{"compound": "O atom adsorbed on Ir(111) at a Cl precoverage of 7.8 nm⁻²", "system": "1.03 nm² cell", "method": "rev-vdW-DF2", "remark": "the layer rearranges into a higher form than its reference, and a lower one may exist; the search may have missed a lower arrangement of the layer", "Bader charge on the adsorbate (net) [e]": -0.76, "ΔΦ (after minus before adsorption) [eV]": -0.08, "highest harmonic vibrational frequency of the adsorbate [cm⁻¹]": 491}
{"compound": "adsorbate-free Cu (111) facet", "system": "Cl atom (bonded to C, and to Cu of the surface) of intact adsorbed CH3Cl, coverage 1.14 per nm²", "method": "r²SCAN ΔSCF on r²SCAN+rVV10 geometries", "Cl 2p3/2 core-level binding energy relative to EF (calibrated against one experimental peak) [eV]": 200.14}